DFT results

Compound	Symmetry	System	Theory	Remark	log10 of the fluorine solubility (atoms per host atom) at 100 °C	log10 of the fluorine solubility (atoms per host atom) at 400 °C	log10 of the fluorine solubility (atoms per host atom) at 800 °C
ZrC	Fm-3m	interstitial F, F takes a site of C and pushes that atom out, under 1 bar of F2, if no compound forms	PBEsol on rescaled r²SCAN geometries	not checked against measurements; beyond the dilute limit, so only a formal value	5.4	1.6	0.0